Computed values

| formula | symmetry | case | functional | calculated bandgap [eV] | measured |
|---|---|---|---|---|---|
| Bi1 Gd4 O4 Sb1 | P4/mmm | - | HSE06 | 0.00 | - |
| Bi1 Br2 Pb4 Sb1 | P-1 | - | r²SCAN | 0.00 | - |
| Pb1 Sr1 Te2 | P4/mmm | using the CaPbTe2 cell parameters | GW (G0W0@PBEsol) | 1.44 | - |
| NaAuO2 | Cmcm | - | AM05 | 1.04 | - |
| C2 F6 Se1 | P2_1/m | P = 3 GPa | B3LYP | 4.60 | - |
| pyrochlore La2Sn2O7 | - | uniaxially strained by +3% along [110] | evGW0@r²SCAN | 4.65 | unstrained La2Sn2O7 (cubic, Fd-3m): optical gap 3.93 eV (hydrothermal powder, 13 nm crystallites, from absorption edge, UV-vis diffuse reflectance) |
| Cu1 Pd3 Pt2 | P4/mmm | +1.6% axial strain along [100] at fixed cross-section | HSE06 | 0.00 | - |
| Co8 Mn1 W3 | P-4m2 | using the NbW3Co8 cell parameters | HSE06 | 0.00 | - |